Crystal; Symmetry; System; Method; Remark; Result
hydroxylated α-Al2O3(0001), with 15.3 bridging OH per nm²; -; "C atom (in C7H11NZr; bonded to 3 H and N; one of 2 alike) of the adsorbed product of the step O-H* + O-Zr(C5H5)(NMe2)2* → (O)2Zr(C5H5)(NMe2)* + HNMe2 (earlier: ZrCp(NMe2)3 binds at O-H and loses NMe2 as HNMe2), coverage 0.73 per nm²"; r²SCAN on r²SCAN+rVV10 geometries; the product may have lower forms; "Bader charge on C in the ground state 0.35 e; QTAIM charge of C in the presence of the core hole, including the hole's charge -0.75 e; Bader electron gain ΔN of the adsorbate in response to core ionization (overestimates the transferred charge) 0.14; range of initial-state C 1s core-level shifts among like atoms (max − min) 0.24 eV"
the transition state of the gas-phase protolysis Pt(MeCp)(CH3)3 + HBr → Pt(MeCp)(CH3)2Br + CH4; -; singlet path, step 2 of 2; ωB97X-D3(BJ); -; "abs(ν_imag) 68 1/cm; Pt–H distance for the extra bond between the two reactants 1.96 angstrom; Mayer bond index of the additional Pt–H bond joining the two reactants 0.18; q_Hirshfeld (first reactant fragment) 0.59 e"
Y atom occupying an W site in amorphous W50Si20N30; -; unweighted average over sites; r²SCAN; a learned potential made the glass; "Bader charge on the Y atom 1.65 e; QTAIM atomic volume of Y 12.7 Å^3; magnetic moment of Y 0 μB; minimum interatomic distance to Y 2.19 angstrom"
Si3H8* + F* → SiH3SiH2SiH2* + HF* on the Si-terminated HfSi(210) surface (b < c < a); -; -; harmonic transition-state theory on rev-vdW-DF2; "this method missed its lab check on barriers; an adsorbate has partly split; the barrier may be too low, as DFT didn't follow the whole path"; "log10 of the forward reaction rate per site in s⁻¹ at unit coverages and 200 °C -6.4; log10 of the forward reaction rate per site in s⁻¹ at unit coverages and 300 °C -3.0; log10 of the forward reaction rate per site in s⁻¹ at unit coverages and 400 °C -0.5; log10 of the reverse rate coefficient in s⁻¹ per surface site at 300 °C, for unit coverages of the reacting species 7.3"
reactant complex of the gas-phase protolysis Rh(EtCp)(cod) + HCOOH → Rh(HCOO)(cod) + EtCpH; -; "singlet; EtCpH: 1-ethylcyclopentadiene, cod: 1,5-cyclooctadiene"; ωB97M-V//ωB97X-D3(BJ); not checked against measurements; H(298 K) − ΣH(free reactants, 298 K) -35.0 kJ/mol
reaction SiH3CH3* → SiH2CH3* + H* on Si-terminated PtSi(011) (axes b < a < c) precovered with 3.8 CH2CHCH2 per nm²; -; supercell area of 1.58 nm²; harmonic transition-state theory on RPBE//rev-vdW-DF2; -; "log10 of the reverse rate coefficient in s⁻¹ per surface site at 300 °C, for unit coverages of the reacting species -3.9; log10 of the unblocked reaction probability per gas-surface encounter at 300 °C (no blocking by the layer) -18.6"
gaseous TiCl3(OiPr); -; name: trichloro(isopropoxo)titanium; G0W0@ωB97X-D3(BJ)//ωB97X-D3(BJ); not checked against measurements; "binding energy of occupied level 13, counted from the highest, with levels of like energy grouped 15.7 eV; binding energy of occupied level 14, counted from the highest, with levels of like energy grouped 16.3 eV; binding energy of occupied level 15, counted from the highest, with levels of like energy grouped 17.2 eV; binding energy of occupied level 16, counted from the highest, with levels of like energy grouped 20.2 eV; binding energy of occupied level 17, counted from the highest, with levels of like energy grouped 23.2 eV; binding energy of occupied level 18, counted from the highest, with levels of like energy grouped 24.4 eV"
monoclinic O2Zr; P21/c; Ga-Cl pair (GaZr–ClO), charge 0, on the O site with 3 Zr at 2.05 to 2.16 Å, atom: Ga with 5 O at 1.89 to 2.10 Å and 1 Cl at 2.31 Å, part of the defect; r²SCAN; -; ground-state Bader charge of Ga 1.96 e
cristobalite-like GeSe2; I-42d; K interstitial (K_i); r²SCAN+rVV10; -; Q_Bader(K), q = +1 0.78 e
the gas-phase dissociative ionization e⁻ + Pt(CO)3(NMe3) → Pt(CO)3 + NMe3⁺ + 2 e⁻; -; -; r²SCAN-D4//ωB97X-D3(BJ); not checked against measurements; thermochemical reaction threshold ΔE(0 K) 7.98 eV
near-interface Ga dangling bond (three N neighbours) with an extra H, Si3N4 on GaN(1-100); -; 0.6 Å deep in GaN, measured from interface 1; TASK; "one site in one model; shallow levels aren't counted; a lower structure may be missing; the carrier is trapped on other atoms nearby"; "stable charge state at the VBM of GaN 1 e; stable charge state for the Fermi level at the GaN conduction band minimum 0.00 e"
hydroxylated β-Ga2O3(010), with 5.8 terminal OH and 5.8 bridging OH per nm²; -; reaction O-H* + AlMe3 → O-AlMe2* + CH4 (first ligand exchange), 1.37 nm² cell; ωB97M-V//r²SCAN+rVV10; not checked against measurements; "reactant adsorption energy (negative if bound) -1.53 eV; reaction energy ΔE, separated reactants → separated products -3.06 eV; reaction energy ΔE, separated reactants → separated products, at the most favorable site found -3.14 eV; ΔE_rxn from the separated reactants to the adsorbed products, prior to desorption -3.26 eV; E_des (product) 0.21 eV"
wurtzite ZnO; P63mc; Pb on Zn's site, charge +1, spin 1/2, about C3v symmetry; PBEsol on HSE06 geometries; -; "total oxygen spin population 0.75 electrons; total lead spin population 0.18 electrons; total zinc spin population 0.06 electrons"
polar orthorhombic (Pca21) HfO2 with Sc on 3.12% of the cation sites and H on 1.56% of the anion sites; -; fully relaxed, one Hf31ScO63H SQS, uniform switching through the tetragonal P4_2/nmc structure; r²SCAN+rVV10; not checked against measurements; "ferroelectric switching barrier 82.1 meV per formula unit; E_reversed − E_initial (dopants fixed in place) 2.8 meV per formula unit; ½ΔP on switching, c-axis component 52.6 μC/cm2"
α-cristobalite SiO2(101) surface with 4.9 single silanol groups/nm²; -; "reaction O-SnMe3* + H2O → O-SnMe2(OH)* + CH4 (co-reactant's ligand exchange; following O-H* + SnMe4 → O-SnMe3* + CH4; the grafted Sn is bonded to one O of the surface), cell area 1.63 nm²"; r²SCAN+rVV10; -; "slab HOMO energy vs. vacuum before reaction -6.98 eV; vacuum-aligned lowest empty level of the slab before the surface reaction -1.23 eV; Δμ_z per cell at the TS relative to the surface before reaction (z along the outward normal) 0.05 e Å"
amorphous In-Ga mixed oxide with a molar In-to-Ga ratio of 2:1; -; O atom (bonded to 3 In at 1.99 to 2.16 Å), quenched, defect-free, sample ID 5; LAK on r²SCAN geometries; "such values missed their lab check; a learned potential made the glass"; NQCC C_Q for ¹⁷O 4.36 MHz